DFT results

We ran DFT-PBE on Si5GeN8 (space group No. 6) and found that its shortest N–X distance (X in the first shell) is 1.725 Å and its longest N–X distance (X = first-shell neighbor) is 1.846 Å.

When Hf5NbN6 (space group No. 12) is calculated with DFT-PBEsol, the shortest N–X distance (X in the first shell) is 2.192 Å and the longest N–X distance (X = first-shell neighbor) is 2.281 Å.